{"compound": "NbVO5", "space_group": "Cm, No. 8", "system": "-2.4% biaxial strain in the (001) plane", "method": "RPBE", "remark": "doubtful", "hole effective mass (harmonic mean over directions) [m_0]": 2.216}
{"compound": "Ba2ZrPbO6", "space_group": "P4/mmm, No. 123", "system": "+1% uniaxial strain along [001]", "method": "DFT-r2SCAN", "remark": "doubtful", "hole effective mass (harmonic mean over directions) [m_0]": 0.595}
{"compound": "ordered Ge0.2Si0.8C", "space_group": "I-4m2, No. 119", "method": "r²SCAN+D3(BJ)", "remark": "doubtful", "hole effective mass (harmonic mean over directions) [m_0]": 0.456}
{"compound": "Si3CO8", "space_group": "C2, No. 5", "method": "PBE+D3", "hole effective mass (harmonic mean over directions) [m_0]": 2.170}